First-principles data

Formula; Symmetry; Case; Functional; Remark; Result
MgTi4S8; R-3m, No. 166; P incorporated on the S sublattice (3-fold site), site fraction 1/32; r2SCAN meta-GGA; -; density of states within about 0.4 eV of the Fermi energy 0.434 states/eV per atom
SrCu3Ge2; P63/mmc, No. 194; Li incorporated on the Cu sublattice (7-fold site), site fraction 1/18; DFT (PBEsol); -; density of states within about 0.4 eV of the Fermi energy 0.384 states/eV per atom
FeCoP4; P2/m; B substituting for P (next to 2 Co, 1 Fe and 1 P), 1 in 16; r2SCAN meta-GGA; -; "density of states within about 0.4 eV of the Fermi energy 0.174 states/eV per atom; spin polarization P close to the Fermi level 11.84 %; total spin magnetic moment of the cell 1.884 Bohr magnetons; maximum spin magnetic moment on a single atom 0.517 Bohr magnetons"
rock-salt titanium carbide; -; -; HSE06 hybrid DFT; -; density of states within about 0.4 eV of the Fermi energy 0.099 states/eV per atom
Ir4CuAl5; P4/mmm, No. 123; Fe incorporated on the Cu sublattice, site fraction 1/4; DFT (PBEsol); -; "density of states within about 0.4 eV of the Fermi energy 0.237 states/eV per atom; spin polarization P close to the Fermi level -1.76 %; total spin magnetic moment of the cell 0.824 Bohr magnetons; maximum spin magnetic moment on a single atom 0.911 Bohr magnetons"
SrAuZn2Ga; I4mm; -; DFT (PBEsol); -; density of states within about 0.4 eV of the Fermi energy 0.466 states/eV per atom
CaPd2GeSi; P4/nmm, No. 129; neutral Si monovacancy, 40 atoms per supercell; SG4; -; density of states within about 0.4 eV of the Fermi energy 0.469 states/eV per atom
Ba3CaIr2O9; P-3m1; neutral N interstitial, 30-atom cell; DFT-LDA; -; "density of states within about 0.4 eV of the Fermi energy 0.563 states/eV per atom; spin polarization P close to the Fermi level -1.09 %; total spin magnetic moment of the cell 0.697 Bohr magnetons; maximum spin magnetic moment on a single atom 0.520 Bohr magnetons"
Ti3CN2; P4/nmm, No. 129; neutral Ti monovacancy (next to 6 N), 48 atoms per supercell; HISS; -; density of states within about 0.4 eV of the Fermi energy 0.210 states/eV per atom
Ta2Mo; I4/mmm; -; r2SCAN meta-GGA; -; density of states within about 0.4 eV of the Fermi energy 0.912 states/eV per atom
Sr3ZrAl2O9; P-3m1, No. 164; neutral Al monovacancy, 45 atoms per supercell; DFT (PBEsol); -; density of states within about 0.4 eV of the Fermi energy 0.723 states/eV per atom
YRh2Sn; P4/mmm, No. 123; neutral Rh on the Y site, 32 atoms per supercell; r2SCAN meta-GGA; -; density of states within about 0.4 eV of the Fermi energy 0.540 states/eV per atom
rock-salt scandium monoselenide; -; In incorporated on the Sc sublattice, site fraction 1/16; DFT (PBEsol); -; density of states within about 0.4 eV of the Fermi energy 0.555 states/eV per atom
WCr4Al; F-43m, No. 216; neutral W monovacancy, 24 atoms per supercell; HSE06 hybrid DFT; -; density of states within about 0.4 eV of the Fermi energy 0.524 states/eV per atom
GeSi6C; Pmm2, No. 25; neutral Si monovacancy (site 4 of 6), 32 atoms per supercell; DFT (PBEsol); -; density of states within about 0.4 eV of the Fermi energy 0.151 states/eV per atom
Mn4Ir7Ge6; Im-3m, No. 229; Fe incorporated on the Mn sublattice, site fraction 1/8; DFT (PBEsol); not the ground state; "density of states within about 0.4 eV of the Fermi energy 0.671 states/eV per atom; spin polarization P close to the Fermi level 6.05 %; total spin magnetic moment of the cell 32.56 Bohr magnetons; maximum spin magnetic moment on a single atom 3.810 Bohr magnetons"
Au5Sn; R32; In substituting for Au (next to 10 Au and 2 Sn), 1 in 20; DFT (PBEsol); doubtful; density of states within about 0.4 eV of the Fermi energy 0.249 states/eV per atom
Ca4MgAg3; P4/mmm; Au substituting for Ag (site 2 of 3), 1 in 12; DFT (PBEsol); -; density of states within about 0.4 eV of the Fermi energy 0.724 states/eV per atom
YPtSi; Pnma; Lu substituting for Y, 1 in 8; HSE06 hybrid DFT; -; density of states within about 0.4 eV of the Fermi energy 0.306 states/eV per atom
MnRhIrSi; F-43m; -; r2SCAN+rVV10; -; "density of states within about 0.4 eV of the Fermi energy 0.259 states/eV per atom; spin polarization P close to the Fermi level 63.89 %; maximum spin magnetic moment on a single atom 3.863 Bohr magnetons"
WRu3Si2; P4/mmm, No. 123; neutral interstitial N, 24 atoms per supercell; DFT (PBEsol); doubtful; density of states within about 0.4 eV of the Fermi energy 0.399 states/eV per atom
TaMo3S6Se2; P-6m2, No. 187; I incorporated on the Se sublattice, site fraction 1/8; r2SCAN+D3(BJ)+SOC; -; density of states within about 0.4 eV of the Fermi energy 0.154 states/eV per atom
Cs2BiF6; P-3m1, No. 164; neutral interstitial F, 27 atoms per supercell; MS0; doubtful: the average over energy may be far from the value at the Fermi level itself, and can even change the other way; density of states within about 0.4 eV of the Fermi energy 0.179 states/eV per atom
LaCu2O4; I41/a, No. 88; neutral O monovacancy, 28 atoms per supercell; r2SCAN meta-GGA; -; "density of states within about 0.4 eV of the Fermi energy 0.228 states/eV per atom; spin polarization P close to the Fermi level 44.31 %; total spin magnetic moment of the cell 4 Bohr magnetons; maximum spin magnetic moment on a single atom 0.508 Bohr magnetons"
ordered Sn0.4Si0.2Ge0.4; Cm, No. 8; P incorporated on the Ge sublattice (next to 1 Ge, 1 Si and 2 Sn), 6.25% P-doped; TM; -; density of states within about 0.4 eV of the Fermi energy 0.176 states/eV per atom
Ti6PtAu; Pm-3, No. 200; neutral Ti on the Au site, 32 atoms per supercell; r2SCAN+rVV10; -; density of states within about 0.4 eV of the Fermi energy 1.206 states/eV per atom
Pt2Co5Al7; P2/m, No. 10; -; TPSS; -; "density of states within about 0.4 eV of the Fermi energy 0.371 states/eV per atom; spin polarization P close to the Fermi level 39.91 %; maximum spin magnetic moment on a single atom 0.697 Bohr magnetons"
CaNbIr2Al; I-4m2; -; DFT (PBEsol); -; density of states within about 0.4 eV of the Fermi energy 0.719 states/eV per atom
Ca3Ru4Ge4; I-43m; -; HSE06 hybrid DFT; -; density of states within about 0.4 eV of the Fermi energy 0.368 states/eV per atom
Pd5HgP; P4/mmm, No. 123; neutral Hg monovacancy, 28 atoms per supercell; MS0; -; density of states within about 0.4 eV of the Fermi energy 0.591 states/eV per atom
CoRhNi2Cu3; P21/m, No. 11; -; BEEF-vdW; -; "density of states within about 0.4 eV of the Fermi energy 0.959 states/eV per atom; spin polarization P close to the Fermi level -49.17 %; maximum spin magnetic moment on a single atom 1.571 Bohr magnetons"
Ni6SbTe2; I4mm, No. 107; -; N12; -; density of states within about 0.4 eV of the Fermi energy 0.700 states/eV per atom